At the PBEsol level, V2CoAl (I4/mmm) shows a N(E) within ~0.4 eV of E_F of 0.930 states/eV per atom, a degree of spin polarisation around E_F of 0.59 % and a maximum local spin moment of 0.349 μ_B.
At the BEEF-vdW level, a Cu_Sc[0] center in ScCoCuIn (F-43m) (32-atom host supercell, chemical potentials taken from the elemental phases) (remark: doubtful: it includes the strain energy of another functional's geometry) shows a formation enthalpy of 1.33 eV.
According to r2SCAN, Cs2KInF4 (Cm) has a mean atomic volume of 24.9 Å3/atom.
At the HSEsol level, an In_Ti center in ordered Zr0.5Ti0.5Se0.5Te1.5 (Pm) (site fraction 1/4) (remark: doubtful: the average over energy may be far from the value at the Fermi level itself, and can even change the other way) shows a N(E) within ~0.4 eV of E_F of 0.193 states/eV per atom.
According to HSEsol, Ti3Mo2Co (P4/mmm) has a N(E) within ~0.4 eV of E_F of 0.842 states/eV per atom, a degree of spin polarisation around E_F of -9.18 % and a maximum local spin moment of 1.611 μ_B.
At the PET-OMAD-S (machine-learned potential) level, a Vac_Te[0] center in ordered MgSe0.5Te0.5 (R3m) (52-atom host supercell, chemical potentials taken from the elemental phases) shows a formation enthalpy of 2.88 eV.
According to r2SCAN, CaZn2Sb2 (P-3m1) has a formation energy from the elements of -0.56 eV per atom.
According to PBEsol+DMFT, the (010) facet of Nb3Pd (Cmmm) (d_slab = 8.7 Å) has a largest persistent d-electron local moment in the paramagnet of 0.253 μ_B, a highest instantaneous on-site magnetic moment of the d electrons of 1.812 μ_B and a quasiparticle mass enhancement of 1.152.
According to r2SCAN, the (0001) surface of Co2Sn3 (P63/mmc) (12.6 Å film) has a N(E) within ~0.2 eV of E_F of 0.651 states/eV per atom.
According to r²SCAN+D4, the (010) facet of B3NPAs (Cm) (d_slab = 8.9 Å) has an ionisation energy of 5.62 eV.
At the PBEsol level, a Fe_Ni center in NiBiF5 (C2/c) (site fraction 1/4) (remark: not the ground state) shows an a-axis lattice constant of 9.146 Å, a b lattice parameter of 6.668 Å, a unit-cell parameter c of 7.729 Å, an avg. dopant–NN distance (6 neighbors) of 2.012 Å and a volume change per atom of 1.287 %.
According to HISS, Pd4AuIn (C2/m) has a calculated energy band gap of 0.00 eV.
At the r²SCAN+SOC level, the (10-11) facet of Zr5C4 (R-3m) (d_slab = 11.5 Å) shows a work function Φ of 3.26 eV.
According to DSH, an As_Bi center in bismuth orthoborate (P2_1/c) (site fraction 1/8) has a calculated maximum bandgap in the neighbourhood of the Fermi energy of 5.524 eV and a calculated energy separation between the highest filled and lowest empty states of 5.524 eV.
According to LDA, the (001) facet of orthorhombic TlO4Cl (Pnma) (d_slab = 7.5 Å) (remark: doubtful: it includes the strain energy of another functional's geometry) has a surface energy of 0.13 J/m^2.
At the vdW-DF3-opt1 level, the (11-20) facet of ordered Cd0.25Zn0.75Se0.5Te0.5 (R3m) (d_slab = 6.3 Å) shows an ionisation energy of 5.61 eV.
According to PBEsol, TiNi2Al5 (I4/mmm) (remark: without LO-TO splitting) has a highest-frequency Γ mode without LO–TO splitting of 369 cm-1.
At the r2SCAN level, the (001) facet of ZrIr (Cmcm) (d_slab = 6.5 Å) shows a surface energy of 2.17 J/m^2.
At the r2SCAN level, the (11-20) facet of La2ZnVO6 (R-3) (d_slab = 8.4 Å) shows a surface energy of 1.01 J/m^2.
At the r²SCAN+SOC level, a Vac_S[0] center in K2HSBr (P2_1/m) (40-atom host supercell, chemical potentials taken from the elemental phases) (remark: doubtful: it includes the strain energy of another functional's geometry) shows a formation enthalpy of 2.46 eV.
At the HSE06 level, the (001) facet of Cr3C (Pnma) (d_slab = 11.2 Å) shows a calculated energy band gap of 0.00 eV.
At the HSE12s level, the (11-20) facet of CoAg2Cu3 (P-3m1) (d_slab = 8.0 Å) (remark: doubtful: the cells may be in different spin or electronic states, so their differences needn't come from the stated change) shows a total magnetic moment per atom of 0.37 μ_B/atom.
At the r2SCAN level, Pb substituting for Pt (site 2 of 2) in Pt2Cu4Al9 (R3) (1 in 4) shows an a-axis lattice constant of 7.251 Å, a unit-cell parameter c of 15.54 Å, an avg. dopant–NN distance (11 neighbors) of 2.947 Å and a volume change per atom of 4.045 %.
According to r2SCAN, a (110) film of AgCu3 (about 8 Å thick ({100} on the underlying cubic axes), with Rh for the outermost Ag) has a N(E) within ~0.2 eV of E_F of 0.454 states/eV per atom.
According to PBEsol, the (100) facet of MgLaSn (I4/mmm) (d_slab = 6.8 Å) has a work function Φ of 3.33 eV.
According to PBEsol, RbLiPdF6 (P312) has a mean atomic volume of 16.3 Å3/atom.
At the PBEsol level, Ba3LaO4 (Pmn2_1) shows a mean atomic volume of 23.4 Å3/atom.
According to r2SCAN, a Cl_O center (site 1 of 4) in α-copper(II) pyroarsenate (site fraction 1/28) (remark: not the ground state) has an a-axis lattice constant of 7.625 Å, a b lattice parameter of 8.232 Å, a unit-cell parameter c of 9.901 Å, an avg. dopant–NN distance (2 neighbors) of 2.318 Å and a volume change per atom of 4.707 %.
According to r2SCAN, a Co_Cu center (next to 8 Cu and 4 Pt) in Pt2AuCu5 (I4/mmm) (site fraction 1/20) (remark: doubtful) has a N(E) within ~0.4 eV of E_F of 0.406 states/eV per atom and a degree of spin polarisation around E_F of -9.39 %.
According to PBEsol, a Vac_Pt[0] center in Pt2CuZn (R-3m) (supercell of 36 atoms) (remark: doubtful: it relaxed to a cell whose proportions differ from the given one's by over 8%) has a N(E) within ~0.4 eV of E_F of 0.480 states/eV per atom.
At the AM05 level, the (010) facet of TlSbO4 (Cmmm) (d_slab = 10.8 Å) (remark: doubtful: it includes the strain energy of another functional's geometry) shows a surface energy of 0.34 J/m^2.
At the r2SCAN level, the (010) facet of ordered Cd0.5Zn0.5S (Cm) (d_slab = 5.9 Å) shows a calculated E_g (direct) of 2.439 eV.